Calculated properties

We ran r2SCAN+rVV10 on the etch step (*N)SiF3 + *Si-F → *N-*Si + SiF4(g), where the two that stay were already bonded before the step (SiF4 leaving, with a neighbour's F; once the site has reacted with 2 HF) on β-Si3N4(0001) with F and NH coverages of 6.0 and 6.0 nm⁻², respectively (1.50 nm² slab cell) (remark: the saddle covers only part of the step) and found that its Bader charge of the reacting N at the TS is -2.24 e and its Bader charge of the reacting F at the TS is -0.87 e.